DFT results

Pd_3/TiN(100) (clean surface), lowest-energy structure found, unreacted with the surface by GGA-PBEsol (remark: the same calculation in r2SCAN+rVV10 missed its lab check) -> binding energy per atom against isolated adatoms (positive if bound) 0.51 eV, energy to detach one atom as an isolated adatom 0.81 eV, energy per atom relative to the bulk metal 1.12 eV, binding energy per atom against free atoms (positive if bound) 3.33 eV
a 4-atom Cu cluster on Ru(0001), lowest form found, unreacted with the surface by GGA-PBEsol (remark: the same calculation in r2SCAN+rVV10 missed its lab check) -> binding energy per atom against isolated adatoms (positive if bound) 0.25 eV, energy to detach one atom as an isolated adatom 0.36 eV, energy per atom relative to the bulk metal 0.21 eV, binding energy per atom against free atoms (positive if bound) 3.87 eV, energy to split into adsorbed clusters of 2 and 2 atoms 0.58 eV